Simulation summary

Within optB88-vdW on rev-vdW-DF2 geometries, an ordered monolayer of the thiol C11H22S (R-SH → RS* + H*, R = undec-10-enyl, H* on a surface anion) on clean wurtzite ZnO(10-10) (2.98 molecules per nm², 1 per cell) (remark: this kind of calculation missed its lab check; such changes were mostly too negative) is found to have a ΔWF upon coating (vacuum-level offset, band bending not included) of -1.04 eV.
The point defect As<sub>Ga</sub> in Al<sub>3</sub>GaP<sub>4</sub> in P-43m (an ordered alloy) was studied in HSE06, where its (+2/+1) double donor level above the valence band equals 0.89 eV, its (+2/+1) double donor level below the conduction band equals 1.41 eV, its (+1/0) donor level above the valence band equals 1.33 eV and its (+1/0) donor level below the conduction band equals 0.97 eV.
Within optB86b-vdW on r²SCAN geometries, Ag diffusion via vacancies in AlOs in Pm-3m (on Os's site, paired with a vacancy of Os) (remark: not checked against measurements; an upper bound; activation energies built on it missed their lab check) is found to have an activation energy for migration in three dimensions of 2.97 eV and a highest transition-state energy among the impurity hops, referenced to the ground-state impurity–vacancy complex of 1.76 eV.
A Cl atom (bonded to Si of the surface) of adsorbed atomic Cl on Si(100)-(2×1):H with H–Si–Si–H dimers (coverage 0.85 per nm²) was studied in PBEsol ΔSCF on r²SCAN+rVV10 geometries (remark: its lab check passed, but had no case like this; a bond of the surface opens), where its binding energy E<sub>b</sub> of the chlorine 2p3/2 level with respect to the vacuum level of the surface without adsorbates (calibrated to one measured line) equals 203.92 eV.
the aqueous cleavage of the Sc-O bond of Sc(OH)2(H2O)-OSc(OH)2(H2O) (a cluster model of Sc2O3) by H3PO4 (3 further explicit waters, etchant at 1 mol/L, a path on which the metal first binds the new group) was studied in ωB97M-V/C-PCM//B3LYP-D4 (remark: this method missed its lab check; the metal has fewer neighbors than in many solids, so may react far more easily than its film; the metal may hold too few waters; ωB97M-V's barriers on metals are below measured ones; forms with a further bridge, which can be much lower, were left out), where its Gibbs free energy barrier at 25 °C (largest rise from the reactants or any preceding minimum, including off-path minima) equals 43.2 kJ mol⁻¹ and its log₁₀(k<sub>TST</sub>/s⁻¹) per bond (25 °C, [etchant] = 1 M) equals 5.2.
Within r²SCAN+rVV10, Be/Hf co-substituted wurtzite AlN with cation-site fractions of 25% Be and 25% Hf (stress-free, one quasi-random Al24Be12Hf12N48 cell, lowest unconstrained path found for polarization reversal in 48 formula units) is found to have a saddle-point volume per cation site of 21.73 Å3, a transition-state c/a ratio of 1.498 and a calculated band gap (at the transition state) of 2.42 eV.
Within ωB97M-V//ωB97X-D3(BJ), the gas-phase dissociation Ni(PH3)⁻ (in loosely held pieces) → Ni⁻ + PH3 (remark: not checked against measurements; unsure, as CCSD(T) disagrees; the double hybrid and the other functionals disagree) is found to have an energy of dissociation at 0 K of 0.16 eV.
Within RPBE//rev-vdW-DF2, the dissociation of adsorbed HCHO into adsorbed HCO and H on Ru(0001) at an EtCp precoverage of 1.9 nm⁻² (1.59 nm² cell) (remark: any barrier to entering the layer is left out) is found to have a transition-state energy referenced to the vapour-phase reactant of -0.13 eV.